Simulation summary

According to DFT-PBEsol, the point defect Mo_V in α-Sr₂VO₄ (substitution level 1/5) has a DOS within ~0.4 eV of E_F of 0.298 states/eV per atom, a spin polarisation near the Fermi level of 59.23 %, a total spin moment m_s of the cell of 4.774 μ_B and a maximum spin magnetic moment on a single atom of 0.762 μ_B.
According to DFT (LDA), a (001)-oriented surface of MgCo₄Ge₆ [I4̄2m] (t_film = 8.6 Å) (remark: doubtful: it includes the strain energy of another functional's geometry) has a surface energy of 1.72 J m⁻².
At the DFT (r2SCAN) level, Hf substituting for Ca (7-fold site) in CaGe2 [P-3m1] (1 in 12) shows a lattice parameter a of 3.976 angstrom, a c of 20.37 angstrom, an average of the 7 shortest interatomic distances from the doping site of 2.859 angstrom and an atomic volume change ΔΩ/Ω_0 of -1.752 %.
According to DFT (r2SCAN), the point defect Sc_Ta in TaNb₂W₅ [I4/mmm] (substitution level 1/4) has an energy of substitution of 1.52 eV.
According to MEAM (force field), a (112̄0)-oriented surface of FeCo₄Ni [P3m1] (t_film = 6.1 Å) has a surface energy of 2.11 J m⁻².
According to DFT-PBEsol, the neutral point defect V_Ga (site 6 of 7) in Ga₇P₆Sb [R3m] (cell size N_atoms = 42) (remark: doubtful) has a total spin moment m_s of the cell of 0.982 μ_B and a maximum spin magnetic moment on a single atom of 0.105 μ_B.
At the hybrid DFT (HSE06) level, Cs4RuO4 [C2/m] shows an E_f of -1.17 eV per atom.
According to hybrid DFT (HSE06), Sr4IrO6 [R-3c] has a calculated largest E_g near the Fermi energy of 2.335 eV, a calculated energy separation between the highest filled and lowest empty states of 1.102 eV and a maximum spin magnetic moment on a single atom of 0.698 μ_B.
At the HSE03 level, a (100)-oriented surface of In₄GaNAs₄ [I4̄] (t_film = 9.1 Å) shows an electron affinity of 3.89 eV.
According to BEEF-vdW, a (101̄0)-oriented surface of LuCuIn [P6̄2m] (t_film = 6.3 Å) has a DOS within ~0.2 eV of E_F of 0.892 states/eV per atom.
According to HISS, a (101) film of Ti2Pd (about 12 Å thick, with Hf for the outermost Ti) has a DOS within ~0.2 eV of E_F of 0.608 states/eV per atom.
According to DFT (LDA), a slab cut parallel to the (001) plane of Ta₅Mo₂ (thickness ≈ 14 Å, indexed as {310} in the underlying cubic cell) has a work function φ of 3.50 eV.
At the PET-MAD-S 1.6 (machine-learned potential) level, a neutral Mg vacancy in MgLaSn [P63/mmc] (36-atom cell, from the pure elements) shows a formation energy E_f of 0.65 eV.
At the PET-OMat-S (machine-learned potential) level, Fe₅CoAl₆ [Cmmm] shows a compression modulus of 168 GPa.
At the PBEsol+DMFT level, a slab cut parallel to the (111) plane of Cs₂MnBr₆ (film thickness ~12 Å, plane indexed on the ordered lattice, K replacing the outermost Cs atoms) shows a largest long-lived d-shell local moment in the paramagnetic state of 3.373 μ_B and a max. instantaneous d moment of 3.580 μ_B.
According to DFT (LDA), a neutral Te vacancy (site 3 of 3) in Ti2Mo2S5Te3 [P3m1] (36-atom cell) has a DOS within ~0.4 eV of E_F of 0.616 states/eV per atom.
At the DFT-PBEsol level, a slab cut parallel to the (112̄0) plane of W₂Al (parent-cubic {110} orientation, thickness of about 13 Å, with replacement of the outermost aluminum by germanium) shows a DOS within ~0.2 eV of E_F of 0.530 states/eV per atom.
At the DFT (r2SCAN) level, Nb₂Rh₃Ni₃ [Pmmm] shows a lattice parameter a of 3.792 angstrom, a cell length b of 3.803 angstrom and a c of 7.390 angstrom.
According to DFT (LDA), the point defect Sn_Al (8-fold site) in Ca₃Ag₂Al₉ [C2/m] (substitution level 1/18) (remark: doubtful: it includes the strain energy of another functional's geometry) has an energy of substitution of 0.11 eV.
According to PBEsol+DMFT, a (100)-oriented surface of RhAgTe₄ [P2/m] (t_film = 5.1 Å) has a largest long-lived d-shell local moment in the paramagnetic state of 0.030 μ_B, a max. instantaneous d moment of 1.147 μ_B and a mass enhancement m*/m of 1.005.
At the DFT (r2SCAN) level, Ta5Co [C2/m] (remark: doubtful: the cells may be in different spin or electronic states, so their differences needn't come from the stated change) shows a DOS within ~0.2 eV of E_F of 0.654 states/eV per atom.
According to r²SCAN+D3(BJ)-ATM, a (100)-oriented surface of CaAu₂In₂ [I4/mmm] (t_film = 8.6 Å) has a work function φ of 3.95 eV.
According to hybrid DFT (HSE06), a sheet of Ge2SeTe [Pmc21] (2 layers) (remark: doubtful) has an ionization potential of 4.35 eV.
According to DFT (r2SCAN), Ca₅AuSi₂ [Fmmm] (remark: doubtful: the average over energy may be far from the value at the Fermi level itself, and can even change the other way) has a DOS within ~0.4 eV of E_F of 0.537 states/eV per atom.
At the DFT (r2SCAN) level, Ba2Mg3In4Al [C222] shows a DOS within ~0.4 eV of E_F of 0.422 states/eV per atom.
According to DFT (r2SCAN), the point defect Si_Ge in La₄Ge₃ [I4̄3d] (substitution level 1/12) has an energy of substitution of 0.49 eV.
According to HSE06+D3, diindium pentatelluride (In₂Te₅) [C2/m] has an average distance between Te and its 3 nearest neighbours of 2.913 angstrom.
According to hybrid DFT (HSE06), SrScAu₂Zn₂ [C2/m] has a mean atomic volume of 22.0 Å³ per atom.
At the r²SCAN+rVV10 level, a (101̄0)-oriented surface of La₃CrAl₃Ge₂ [P6̄2m] (t_film = 6.2 Å) shows a work function φ of 2.78 eV.
At the DFT-PBEsol level, a slab cut parallel to the (101) plane of Zr₄GaSi (film thickness ~8 Å, plane indexed on the ordered lattice, Sn replacing the outermost Ga atoms) shows a work function φ of 3.58 eV.
According to rVV10, Br substituting for S (site 2 of 2) in SeS [P212121] (1 in 16) has a total spin moment m_s of the cell of 1 μ_B and a maximum spin magnetic moment on a single atom of 0.287 μ_B.
According to vdW-DF, the neutral point defect V_Sn (site 1 of 2) in Pb₃TiSn₂O₉ [P3m1] (30-atom simulation cell, with respect to the elemental phases) (remark: doubtful: it includes the strain energy of another functional's geometry) has a formation energy E_f of 8.69 eV.